Calculations on cubic NaCl(110)/monoclinic LaTaO₄(001), coincidence cell 2 with r²SCAN+rVV10 yield a work of separation of 0.943 J/m², a shortest distance across of 2.32 Å and an interface dipole of 0.514 eV.
Calculations on monoclinic MgWO₄(010)/monoclinic NiWO₄(010) with r²SCAN+rVV10 yield a work of separation of 1.39 J/m², a shortest distance across of 2.21 Å and an interface dipole of -0.453 eV.
Calculations on cubic Yb(100)/cubic SrO(100) with r²SCAN+rVV10 (remark: this method failed a lab check: work of separation) yield a work of separation of 1.23 J/m².
With r²SCAN+rVV10, we obtain for Ir(111) on top of CuAlO₂(011̄2) (delafossite structure) (remark: this method failed a lab check: a work of adhesion's change between two substrates) a work of separation of 1.46 J/m², a work of adhesion (at most twice the metal's surface energy) of 1.46 J/m² and a contact angle of 120 degrees.
Calculations on hexagonal Tl(0001)/hexagonal AlN(101̄0), coincidence cell 3 with r²SCAN+rVV10 (remark: this method failed a lab check: work of separation) yield a work of separation of 0.993 J/m².
Calculations on tetragonal BaTiO₃(100)/rhombohedral Ba₃P₂O₈(0001) with r²SCAN+rVV10 yield a work of separation of 0.720 J/m², a shortest distance across of 2.09 Å and an interface dipole of 2.92 eV.
With r²SCAN+rVV10, we obtain for Ir(111) on TiO2-ended BaTiO3(001) (cubic perovskite structure) (remark: this method failed a lab check: a work of adhesion's change between two substrates) a work of separation of 1.71 J/m², a work of adhesion (at most twice the metal's surface energy) of 1.71 J/m² and a contact angle of 114 degrees.
Calculations on tetragonal FePt(001)/tetragonal MgH₂(110), coincidence cell 3 with r²SCAN+rVV10 (remark: this method failed a lab check: work of separation) yield a work of separation of 1.99 J/m².
With r²SCAN+rVV10, we obtain for hexagonal Ru(101̄1)/rhombohedral LiTaO₃(112̄0) (remark: this method failed a lab check: work of separation) a work of separation of 1.82 J/m².
With r²SCAN+rVV10, we obtain for orthorhombic LaOS(111)/triclinic In₄Sn₃O₁₂(001) a work of separation of 1.21 J/m², a shortest distance across of 2.15 Å and an interface dipole of -2.15 eV.
Calculations on cubic Li₂Se(110)/cubic Ca₃SnO(110) with r²SCAN+rVV10 yield a work of separation of 0.659 J/m², a shortest distance across of 2.01 Å and an interface dipole of 0.350 eV.
Calculations on Pm-3m AuZn(100) on Fm-3m MgO(100) with r²SCAN+rVV10 (remark: this method failed a lab check: work of separation) yield a work of separation of 0.801 J/m².
With r²SCAN+rVV10, we obtain for P-3m1 MgBr2(0001) on F-43m CdTe(110) a work of separation of 0.133 J/m², a shortest distance across of 3.70 Å and an interface dipole of -0.0805 eV.
Calculations on cubic NaF(100)/tetragonal BaHI(001) with r²SCAN+rVV10 yield a work of separation of 0.156 J/m², a shortest distance across of 3.27 Å and an interface dipole of -0.0325 eV.
Calculations on Fm-3m Co(100) on Fm-3m Ni(100), fit 2 with r²SCAN+rVV10 yield a work of separation of 5.70 J/m², a shortest distance across of 2.45 Å and a contact potential of -0.572 eV.
Calculations on cubic Th(100)/orthorhombic BaTiO₃(100) with r²SCAN+rVV10 (remark: this method failed a lab check: work of separation) yield a work of separation of 2.49 J/m².